Computed values

We ran LDA on SnNiCo2 in P4/mmm, tetragonal and found that its lowest optical-branch frequency at the BZ center (negative for an imaginary mode) is 130.1 cm-1.
We ran MACE-MPA-0 (machine-learned potential) on Ba4PBiS in I4mm and found that its lowest optical-branch frequency at the BZ center (negative for an imaginary mode) is -67.48 cm-1.
When Hf6RuRh in I4/mmm is calculated with HSE06, the lowest optical-branch frequency at the BZ center (negative for an imaginary mode) is 84.74 cm-1.
We ran PBEsol on VAu in P4/mmm (remark: not the ground state; doubtful) and found that its lowest optical-branch frequency at the BZ center (negative for an imaginary mode) is 161.1 cm-1.
We ran SevenNet-l3i5 (machine-learned potential) on Au4PtSr in P-6m2, hexagonal and found that its lowest optical-branch frequency at the BZ center (negative for an imaginary mode) is 12.88 cm-1.
When GaInNAs in Cm, monoclinic is calculated with PET-OMat-S (machine-learned potential), the lowest optical-branch frequency at the BZ center (negative for an imaginary mode) is 49.06 cm-1.
When ZrPt2Si2 in I4/mmm is calculated with LDA, the lowest optical-branch frequency at the BZ center (negative for an imaginary mode) is -45.49 cm-1.
We ran PET-MAD-S 1.6 (machine-learned potential) on TaAsSe in Immm, orthorhombic and found that its lowest optical-branch frequency at the BZ center (negative for an imaginary mode) is 89.86 cm-1.
When beta-Cu2BaS2 is calculated with PET-MAD-S 1.6 (machine-learned potential), the lowest optical-branch frequency at the BZ center (negative for an imaginary mode) is 75.37 cm-1.
We ran HSE06 on GaNbHfC in P-6m2, hexagonal and found that its lowest optical-branch frequency at the BZ center (negative for an imaginary mode) is 66.06 cm-1.
When Cd2SeTe in P-4m2 (+3% uniaxial strain along [100]) is calculated with PBEsol, the lowest optical-branch frequency at the BZ center (negative for an imaginary mode) is 38.54 cm-1.
When ZnCo2Fe in Fm-3m, cubic is calculated with HISS, the lowest optical-branch frequency at the BZ center (negative for an imaginary mode) is 201.4 cm-1.